Simulation summary

According to r2SCAN, the Cu₂CdGeSSe₃ (010) surface in Cm (slab thickness = 8.0 Å) has a valence band maximum below the vacuum level of 5.6 eV. According to HSE06, the In₂Ga₃PAs₄ (100) surface in Imm2 (slab thickness = 8.2 Å) has a valence band maximum below the vacuum level of 5.4 eV. At the rev-vdW-DF2 level, a sheet of Ga2SeS in P-3m1 (3 layers) (remark: doubtful) shows a valence band maximum below the vacuum level of 5.6 eV. According to r2SCAN+D3(BJ), a 2D form of NaAlP₂Se₆ in C2 (3L) has a valence band maximum below the vacuum level of 6.3 eV. At the PBEsol level, the (100) surface of Ba2MgS2I2 in I4/mmm (7.4 Å film) shows a valence band maximum below the vacuum level of 4.2 eV. According to HSE06, a (001) slab of K₂UO₄ (potassium uranium oxide) in I4/mmm (slab thickness = 13.2 Å) has a valence band maximum below the vacuum level of 4.8 eV. According to LDA, the Li₂TeS₃ (010) surface in P2₁/c (slab thickness = 5.7 Å) has a valence band maximum below the vacuum level of 4.8 eV. At the r2SCAN+rVV10 level, a 2D form of MnPdO₄ (manganese palladium oxide) shows a valence band maximum below the vacuum level of 8.2 eV. At the HSE12 level, the La₄N₂O₃ (010) surface in C2/m (slab thickness = 3.7 Å) shows a valence band maximum below the vacuum level of 3.6 eV. According to HSE06, the Sr₂CuP₂O₈ (001) surface in C2/m (slab thickness = 6.3 Å) (remark: not the ground state) has a valence band maximum below the vacuum level of 7.1 eV. At the PBEsol level, the Al₅P₄Sb (100) surface in I4̄ (slab thickness = 13.3 Å) shows a valence band maximum below the vacuum level of 5.0 eV. According to HSEsol, a (010) slab of BaMg₂S₃ (barium magnesium sulfide) in Immm (slab thickness = 10.3 Å) has a valence band maximum below the vacuum level of 5.6 eV.